Formula  Method  Work of separation [J/m²]  Shortest distance across [Å]  Interface dipole [eV]
NaBr (100)/Ba5Nb4O15 (0001) interface  r2SCAN+rVV10  0.433  2.21  1.33
rhombohedral LaAlO3 (10-14)/RbLaO2 (10-14) interface, fit 2  r2SCAN+rVV10  0.898  2.30  2.07